Compound  Space group  System  Theory  net unpaired spin inside the atomic Voronoi polyhedron [electrons]
quartz (silicon dioxide)  P3221  complex of interstitial O and a Zr-on-Si substitution (O_i–Zr_Si), charge +1, spin 1/2, about C1 symmetry, nucleus: Si with 4 O at 1.59 to 1.71 Å, 2.52 Å from the atom with the most spin  PBEsol on HSE06 geometries  0.006
wurtzite AlN  P63mc  Hf on Al's site next to Zn on Al's site, charge -1, spin 1/2, about Cs symmetry, nucleus: Zn with 4 N at 2.00 to 2.05 Å, part of the defect, 3.05 Å from the atom with the most spin  PBEsol on HSE06 geometries  0.002